According to optB88-vdW, Fe8Ga2AlZn (P-1, no. 2) (remark: doubtful: it includes the strain energy of another functional's geometry) has an energy of mixing from Fe4GaAl and Fe4GaZn in the C2/m structure of -1.276 meV/atom.